First-principles data

* Ga2Se5 in I4/m: AM05 (remark: doubtful) hole effective mass (harmonic mean over directions) 0.631 m_0
* NaPtPS4 in I4/mcm: HSE12 hole effective mass (harmonic mean over directions) 1.348 m_0
* YGaP2 in P-4m2: GLLB-SC hole effective mass (harmonic mean over directions) 0.751 m_0
* ordered Mg0.25Hg0.5Zn0.25Te0.5S0.5 in Fmm2: DFT-r2SCAN hole effective mass (harmonic mean over directions) 0.180 m_0, frequency of the highest optical mode at Γ in the computed cell 304.3 1/cm, alloy formation enthalpy from the I-42m parent compounds MgHg2ZnS4 and MgHg2ZnTe4 43.78 meV/atom
* Sr4GeS5 in I4/mmm: DFT-PBEsol hole effective mass (harmonic mean over directions) 0.256 m_0, shear modulus (VRH average) 34.15 GPa, VRH-averaged elastic modulus E 85.05 GPa, C11 101.3 GPa, C12 47.75 GPa
* AgInAt4 in I-4: TASK hole effective mass (harmonic mean over directions) 0.859 m_0
* ordered Rb1.5K0.5Se in P-4m2: DFT-PBEsol hole effective mass (harmonic mean over directions) 2.338 m_0, shear modulus (VRH average) 7.22 GPa, VRH-averaged elastic modulus E 18.82 GPa, C11 25.27 GPa, C12 12.55 GPa
* ordered Al0.25Ga0.75OF in P3m1: DFT (LDA) hole effective mass (harmonic mean over directions) 2.235 m_0
* BeAg2SnTe4 in I-4: HISS+SOC hole effective mass (harmonic mean over directions) 0.231 m_0
* MgAg2SiSSe3 in Cm: MS2 hole effective mass (harmonic mean over directions) 0.842 m_0
* ordered In0.5Ga0.5AlO3 in R3m: DFT-r2SCAN (remark: doubtful) hole effective mass (harmonic mean over directions) 1.740 m_0
* ordered HfS2Br1.5Cl0.5 in P1: rVV10 hole effective mass (harmonic mean over directions) 1.694 m_0, shear modulus (VRH average) 14.03 GPa, VRH-averaged elastic modulus E 35.54 GPa, frequency of the highest optical mode at Γ in the computed cell 512.0 1/cm, alloy formation enthalpy from the P-1 parent compounds HfS2Br2 and HfS2Cl2 2.252 meV/atom, νH 0.267